First-principles data

crystal; case; theory; remark; Bader charge of Mo (ground state) [e]; Bader charge of Mo (with the core hole, counting its charge) [e]
bare Mo(110); "surface Mo atom (bonded to H and 10 Mo, and to 2 C of the adsorbate; 0.1 Å above the adsorbate-free surface's top heavy atom) beside the adsorbed product of the step ZnEt2 → ZnEt* + Et*, coverage 0.89 per nm²"; r²SCAN on r²SCAN+rVV10 geometries; the product may have lower forms; 0.25; -0.20